According to r2SCAN+rVV10, the bismuth platinum oxide Bi2PtO6 (space group P321, #150) has a density of 9.70 g/cm³, an energy above competing phases of 107 meV/atom, a cohesive energy of 4.10 eV/atom and a states at Fermi level of 0.03 per eV per atom. According to r2SCAN, Sc3Co2Pd4Sn3 (space group I4/mmm) has a density of 8.56 g/cm³, an energy above competing phases of 16 meV/atom, a cohesive energy of 4.70 eV/atom and a states at Fermi level of 0.40 per eV per atom. At the r2SCAN+rVV10 level, CdZnSnSb2Te (space group P3m1, #156) shows a density of 5.69 g/cm³, a cohesive energy of 2.57 eV/atom and a states at Fermi level of 0.153 per eV per atom. According to r2SCAN+rVV10, the yttrium iridium selenide Y2IrSe5 (space group C2/m, #12) has a density of 7.00 g/cm³, an energy above competing phases of 101 meV/atom and a cohesive energy of 5.15 eV/atom. According to r2SCAN, the titanium niobium carbide Ti2Nb3C (space group P21/m, #11) (spin-unpolarized) has a density of 6.90 g/cm³, a cohesive energy of 6.39 eV/atom and a states at Fermi level of 1.015 per eV per atom. According to r2SCAN, the lanthanum iron silicide LaFe4Si2 (space group P42/mnm, #136) has a density of 6.44 g/cm³, an energy above competing phases of 132 meV/atom, a cohesive energy of 4.82 eV/atom and a states at Fermi level of 0.48 per eV per atom. According to r2SCAN, ZnSiO2 (space group Ima2, #46) has a density of 1.76 g/cm³, an energy above competing phases of 528 meV/atom and a cohesive energy of 4.69 eV/atom. According to r2SCAN, the barium calcium silicide BaCaSi (space group P4/nmm, #129) has a density of 3.37 g/cm³ and a cohesive energy of 3.47 eV/atom.